Simulation summary

Compound & Space group & Functional & σ$_{abs}$/V for a small spherical nanoparticle in water at λ = 400–700 nm [μm²/μm³] & σ$_{abs}$/V for a small spherical nanoparticle in water at λ = 700–1350 nm [μm²/μm³] \\
\hline
Hf$_{4}$ZnPN$_{2}$ & P-6m2 & DFT (r2SCAN) & 16 & 4.9 \\